Computed values

* (101)-oriented α-cristobalite SiO<sub>2</sub> with a single-silanol surface concentration of 4.9 × 10¹⁴ cm⁻², In atom (in C2H6In; bonded to 2 C, and to 2 O of the surface) of the adsorbed product of the step O-H* + InMe3 → O-InMe2* + CH4, coverage = 0.61/nm2: r2SCAN+rVV10 (remark: the product may have lower forms) bond length In-C 2.14 Å, shortest bond length In-O (to the surface) 2.12 Å, longest bond length In-O (to the surface) 2.41 Å, height above the adsorbate-free surface's top heavy atom 1.2 Å
* bare (0001)-oriented ruthenium surface, In atom (in CH3In; bonded to C, and to 3 Ru of the surface) of reacted InMe3 (split into CH3In (on Ru) and 2 × CH3 (on Ru)), coverage = 0.99/nm2: r2SCAN+rVV10 (remark: other products may be lower) bond length In-C 2.15 Å, shortest bond length In-Ru (to the surface) 2.69 Å, longest bond length In-Ru (to the surface) 2.80 Å, height above the adsorbate-free surface's top heavy atom 2.2 Å
* bare (111)-oriented iridium surface, In atom (in C2H6In; bonded to 2 C, and to 3 Ir of the surface) of the adsorbed product of the step InMe3 → InMe2* + Me*, coverage = 0.98/nm2: r2SCAN+rVV10 (remark: the product may have lower forms) bond length In-C 2.18 Å, shortest bond length In-Ir (to the surface) 2.81 Å, longest bond length In-Ir (to the surface) 2.90 Å, height above the adsorbate-free surface's top heavy atom 2.4 Å